First-principles data

PBEsol predicts that the band of the Si-H stretch of SiH bonded to three C (the higher in wavenumber of 2 such; 2 modes per cell) beside the reacting site before the step SiH4(g) → SiH3* + H* (at two bonded surface atoms (bare Si and bare C)) on 4H-SiC(11-20) slab with H atoms on the remaining surface sites (in-plane cell area of 1.1 nm²) has a harmonic wavenumber (intensity-weighted mean) of 2127 cm-1.